DFT results

We ran OFR2 on CsVOBrCl3 (space group P1) (under biaxial strain of +1% in the (100) plane) and found that its theoretical band gap is 1.07 eV.